Simulation summary

Compound	Space group	System	Theory	Remark	Calculated widest gap near the Fermi level [eV]	Calculated gap between filled and empty levels [eV]
monoclinic Ge1 O6 Si2	C2, #5	-	HSE06@PBE	-	6.695	6.695
In4SbP3	P-43m	neutral In vacancy, 32-atom cell	DFT-r2SCAN	doubtful: the moment doesn't fit the electron count, so bands are partly filled on this k-mesh	0.288	0.000
cubic Al4 Mg1 O8 Zn1	F-43m, #216	neutral missing O atom (next to 3 Al and 1 Mg), 28-atom cell	HSE06@PBE	-	3.445	3.445
alpha-KHF2	I4/mcm	Rb substituting for K, 1 in 8	PBE+D3	-	7.216	7.216